- CoNi2Cu2 (P-3m1): EAM (force field) G_H 65.01 GPa, VRH Young's modulus 170.1 GPa, elastic tensor component C11 258.2 GPa, elastic tensor component C12 116.7 GPa, elastic tensor component C13 75.49 GPa, elastic tensor component C33 276.7 GPa